Calculated properties

1. Al$_2$ZnZr(111) slab (#123): RPBE (remark: on (111), C next to Al, O to Al and Zr) dissociative chemisorption energy of CO$_2$ with fragments on neighbouring sites at the RPBE level -0.90 eV
2. Al$_3$FeRh$_6$(10$\bar{2}$) slab (#11): RPBE (remark: on (10−2), C next to Rh, O to Al and Rh) dissociative chemisorption energy of CO$_2$ with fragments on neighbouring sites at the RPBE level -0.49 eV
3. CoAsS (Pca21), (100) surface: RPBE (remark: on (100), C next to Co, O to As) dissociative chemisorption energy of CO$_2$ with fragments on neighbouring sites at the RPBE level 0.87 eV
4. Bi$_4$GaIn$_3$(110) slab (#215): RPBE (remark: on the InGaBi2 side of (110), C nearest to Ga, O to Bi and Ga) dissociative chemisorption energy of CO$_2$ with fragments on neighbouring sites at the RPBE level 1.36 eV
5. PtSe4 (P21/c), (100) surface: RPBE (remark: on (100), nearest to Se) dissociative chemisorption energy of CO$_2$ with fragments on neighbouring sites at the RPBE level 2.67 eV
6. orthorhombic PdSi(011) slab: RPBE (remark: on (011), next to Si) dissociative chemisorption energy of CO$_2$ with fragments on neighbouring sites at the RPBE level -0.02 eV
7. AsTa(103) slab (#109): RPBE (remark: on the As side of (103), next to Ta) dissociative chemisorption energy of CO$_2$ with fragments on neighbouring sites at the RPBE level -0.73 eV
8. CoNiTi$_2$(110) slab (#123): RPBE (remark: on (110), C next to Co, O to Co and Ti) dissociative chemisorption energy of CO$_2$ with fragments on neighbouring sites at the RPBE level -3.08 eV
9. AgGaTe$_2$(110) slab (#122): RPBE (remark: on (110), C nearest to Ga, O to Ga and Te) dissociative chemisorption energy of CO$_2$ with fragments on neighbouring sites at the RPBE level 2.02 eV
10. DySb (Fm-3m), (100) surface: RPBE (remark: on (100), C next to Dy, O to Dy and Sb) dissociative chemisorption energy of CO$_2$ with fragments on neighbouring sites at the RPBE level 0.05 eV
11. KMo$_3$Se$_3$(10$\bar{1}$0) slab (#176): RPBE (remark: on (10−10), C nearest to K, O to K and Se) dissociative chemisorption energy of CO$_2$ with fragments on neighbouring sites at the RPBE level 2.71 eV
12. As$_4$GeZn$_2$(001) slab (#62): RPBE (remark: on (001), C nearest to Zn, O to As and Zn) dissociative chemisorption energy of CO$_2$ with fragments on neighbouring sites at the RPBE level 1.57 eV